First-principles data

Zr4ZnGaC2(11-20) surface (P-6m2), 8.2-Å-thick slab
functional: r2SCAN+SOC
theoretical band gap: 0.0 eV

PdCuZnAl, film with its surfaces parallel to the (110) planes, ~11 Å thick, outermost Al replaced by Ga
functional: HSEsol
theoretical band gap: 0.0 eV